Calculations on CaCeH5 (I4_1md) with DFT-r2SCAN yield a ρλ figure of merit along the worst transport axis of 297 ×10⁻¹⁶ Ω m² and a charge-current spin polarization Pj of -57 %.